DFT results

crystal & symmetry & system & theory & result \\
\hline
trigonal AgCuF$_{6}$ & P312 & at a temperature of 600 K & r2SCAN & phonon thermal conductivity (κ$_{ph}$) 4.2 W m⁻¹ K⁻¹; lattice thermal conductivity κ$_{pure}$ of isotopically pure material 4.2 W m⁻¹ K⁻¹; κ$_{lat}$ (grain size 100 nm) 3.4 W m⁻¹ K⁻¹; thermal diffusivity due to phonons 1.3 mm²/s; ρc_v 3.34 MJ/(m³ K); heat-capacity-weighted anharmonic linewidth (% of frequency) 3.8 \\
SrTeS₃ & Pna2₁ & at 300 K & r2SCAN+rVV10 & κ$_{ph}$ ∥ a 0.70 W m⁻¹ K⁻¹; κ$_{L}$,b 0.56 W m⁻¹ K⁻¹; lattice thermal conductivity along [001] 0.60 W m⁻¹ K⁻¹ \\
rhombohedral MgMnF$_{6}$ & R-3 & at a temperature of 300 K & r2SCAN+U & κ$_{ph}$ ∥ a 7.6 W m⁻¹ K⁻¹; κ$_{L}$,b 7.6 W m⁻¹ K⁻¹; lattice thermal conductivity along [001] 10 W m⁻¹ K⁻¹ \\
monoclinic SrMn$_{3}$(P$_{2}$O$_{7}$)$_{2}$ & P2$_{1}$/c & at a temperature of 300 K & r2SCAN+U & phonon thermal conductivity (κ$_{ph}$) 2.4 W m⁻¹ K⁻¹; lattice thermal conductivity κ$_{pure}$ of isotopically pure material 2.4 W m⁻¹ K⁻¹; κ$_{lat}$ (grain size 100 nm) 1.9 W m⁻¹ K⁻¹; thermal diffusivity due to phonons 1.0 mm²/s; ρc_v 2.27 MJ/(m³ K); heat-capacity-weighted anharmonic linewidth (% of frequency) 2.3 \\
ZnGa2Te3S & P1 & at 600 K & r2SCAN+rVV10 & κ$_{ph}$ ∥ a 3.1 W m⁻¹ K⁻¹; κ$_{L}$,b 3.0 W m⁻¹ K⁻¹; lattice thermal conductivity along [001] 3.5 W m⁻¹ K⁻¹ \\
orthorhombic CoGe & Pnma & at a temperature of 300 K & r2SCAN & κ$_{ph}$ ∥ a 20 W m⁻¹ K⁻¹; κ$_{L}$,b 15 W m⁻¹ K⁻¹; lattice thermal conductivity along [001] 15 W m⁻¹ K⁻¹ \\
IrPTe & Pbca & at 300 K & r2SCAN & κ$_{ph}$ ∥ a 28 W m⁻¹ K⁻¹; κ$_{L}$,b 30 W m⁻¹ K⁻¹; lattice thermal conductivity along [001] 17 W m⁻¹ K⁻¹ \\
Mg2ZnSeS2 & Cmc21 & at 300 K & r2SCAN & κ$_{ph}$ ∥ a 10 W m⁻¹ K⁻¹; κ$_{L}$,b 11 W m⁻¹ K⁻¹; lattice thermal conductivity along [001] 13 W m⁻¹ K⁻¹ \\
monoclinic RbGdW$_{2}$O$_{8}$ & C2/c & at a temperature of 600 K & r2SCAN & κ$_{ph}$ ∥ a 1.6 W m⁻¹ K⁻¹; κ$_{L}$,b 1.4 W m⁻¹ K⁻¹; lattice thermal conductivity along [001] 2.0 W m⁻¹ K⁻¹ \\
Ba3Al10TiO20 & C2/m & at 600 K & r2SCAN & κ$_{ph}$ ∥ a 2.7 W m⁻¹ K⁻¹; κ$_{L}$,b 2.2 W m⁻¹ K⁻¹; lattice thermal conductivity along [001] 3.0 W m⁻¹ K⁻¹ \\
cubic Ba$_{2}$AuScO$_{6}$ & Fm-3m & at a temperature of 600 K & r2SCAN & phonon thermal conductivity (κ$_{ph}$) 3.4 W m⁻¹ K⁻¹; lattice thermal conductivity κ$_{pure}$ of isotopically pure material 3.4 W m⁻¹ K⁻¹; κ$_{lat}$ (grain size 100 nm) 2.7 W m⁻¹ K⁻¹; thermal diffusivity due to phonons 1.2 mm²/s; ρc_v 2.85 MJ/(m³ K); heat-capacity-weighted anharmonic linewidth (% of frequency) 4.2 \\
BaSi4O9 & P-6c2 & at 600 K & r2SCAN & phonon thermal conductivity (κ$_{ph}$) 3.2 W m⁻¹ K⁻¹; lattice thermal conductivity κ$_{pure}$ of isotopically pure material 3.3 W m⁻¹ K⁻¹; κ$_{lat}$ (grain size 100 nm) 2.9 W m⁻¹ K⁻¹; thermal diffusivity due to phonons 1.1 mm²/s; ρc_v 2.88 MJ/(m³ K); heat-capacity-weighted anharmonic linewidth (% of frequency) 2.9 \\
monoclinic Ba$_{2}$P$_{7}$Cl & P2$_{1}$/m & at a temperature of 300 K & r2SCAN+rVV10 & κ$_{ph}$ ∥ a 0.51 W m⁻¹ K⁻¹; κ$_{L}$,b 0.45 W m⁻¹ K⁻¹; lattice thermal conductivity along [001] 0.57 W m⁻¹ K⁻¹ \\
trigonal AgNiInF$_{6}$ & P-31c & at a temperature of 300 K & r2SCAN+U & κ$_{ph}$ ∥ a 1.8 W m⁻¹ K⁻¹; κ$_{L}$,b 1.8 W m⁻¹ K⁻¹; lattice thermal conductivity along [001] 0.96 W m⁻¹ K⁻¹ \\
ilmenite-type MnVO$_{3}$ & P-1 & at a temperature of 600 K & r2SCAN+U & phonon thermal conductivity (κ$_{ph}$) 4.0 W m⁻¹ K⁻¹; lattice thermal conductivity κ$_{pure}$ of isotopically pure material 4.0 W m⁻¹ K⁻¹; κ$_{lat}$ (grain size 100 nm) 3.3 W m⁻¹ K⁻¹; thermal diffusivity due to phonons 1.1 mm²/s; ρc_v 3.63 MJ/(m³ K); heat-capacity-weighted anharmonic linewidth (% of frequency) 5.0 \\
GaCrSe3 & Cmc21 & at 300 K & r2SCAN+rVV10 & κ$_{ph}$ ∥ a 18 W m⁻¹ K⁻¹; κ$_{L}$,b 1.4 W m⁻¹ K⁻¹; lattice thermal conductivity along [001] 13 W m⁻¹ K⁻¹ \\
trigonal SrMgVF$_{6}$ & P-31c & at a temperature of 600 K & r2SCAN+U & κ$_{ph}$ ∥ a 2.3 W m⁻¹ K⁻¹; κ$_{L}$,b 2.3 W m⁻¹ K⁻¹; lattice thermal conductivity along [001] 1.9 W m⁻¹ K⁻¹ \\
monoclinic Sr$_{2}$Hf$_{3}$S$_{8}$ & C2/m & at a temperature of 600 K & r2SCAN+rVV10 & phonon thermal conductivity (κ$_{ph}$) 1.8 W m⁻¹ K⁻¹; lattice thermal conductivity κ$_{pure}$ of isotopically pure material 1.8 W m⁻¹ K⁻¹; κ$_{lat}$ (grain size 100 nm) 1.3 W m⁻¹ K⁻¹; thermal diffusivity due to phonons 1.1 mm²/s; ρc_v 1.61 MJ/(m³ K); heat-capacity-weighted anharmonic linewidth (% of frequency) 4.4 \\
GaAlO3 & Pna21 & at 600 K & r2SCAN & phonon thermal conductivity (κ$_{ph}$) 2.0 W m⁻¹ K⁻¹; lattice thermal conductivity κ$_{pure}$ of isotopically pure material 2.0 W m⁻¹ K⁻¹; κ$_{lat}$ (grain size 100 nm) 1.9 W m⁻¹ K⁻¹; thermal diffusivity due to phonons 0.50 mm²/s; ρc_v 3.91 MJ/(m³ K); heat-capacity-weighted anharmonic linewidth (% of frequency) 6.6 \\
tetragonal K$_{2}$PtBr$_{4}$ & P4/mmm & at a temperature of 300 K & r2SCAN+rVV10 & κ$_{ph}$ ∥ a 0.70 W m⁻¹ K⁻¹; κ$_{L}$,b 0.70 W m⁻¹ K⁻¹; lattice thermal conductivity along [001] 0.59 W m⁻¹ K⁻¹ \\
monoclinic SrRu$_{3}$O$_{9}$ & P2$_{1}$/m & at a temperature of 300 K & r2SCAN & phonon thermal conductivity (κ$_{ph}$) 6.8 W m⁻¹ K⁻¹; lattice thermal conductivity κ$_{pure}$ of isotopically pure material 6.9 W m⁻¹ K⁻¹; κ$_{lat}$ (grain size 100 nm) 4.7 W m⁻¹ K⁻¹; thermal diffusivity due to phonons 2.6 mm²/s; ρc_v 2.61 MJ/(m³ K); heat-capacity-weighted anharmonic linewidth (% of frequency) 2.1 \\
monoclinic CsCrCl$_{3}$ & C2/c & at a temperature of 300 K & r2SCAN+U+rVV10 & κ$_{ph}$ ∥ a 0.65 W m⁻¹ K⁻¹; κ$_{L}$,b 0.58 W m⁻¹ K⁻¹; lattice thermal conductivity along [001] 1.2 W m⁻¹ K⁻¹ \\
orthorhombic Mg$_{3}$VO$_{4}$ & Cmmm & at a temperature of 600 K & r2SCAN+U & phonon thermal conductivity (κ$_{ph}$) 14 W m⁻¹ K⁻¹; lattice thermal conductivity κ$_{pure}$ of isotopically pure material 14 W m⁻¹ K⁻¹; κ$_{lat}$ (grain size 100 nm) 9.7 W m⁻¹ K⁻¹; thermal diffusivity due to phonons 3.4 mm²/s; ρc_v 4.04 MJ/(m³ K); heat-capacity-weighted anharmonic linewidth (% of frequency) 1.9 \\
orthorhombic Ba$_{2}$Mg$_{2}$B$_{2}$TeO$_{10}$ & Cmce & at a temperature of 600 K & r2SCAN & κ$_{ph}$ ∥ a 2.0 W m⁻¹ K⁻¹; κ$_{L}$,b 1.6 W m⁻¹ K⁻¹; lattice thermal conductivity along [001] 1.5 W m⁻¹ K⁻¹ \\